With GGA-PBEsol, we obtain for rock-salt calcium telluride (external pressure of 1.5 GPa) an enthalpy relative to the NiAs-type phase of -41.29 meV atom⁻¹.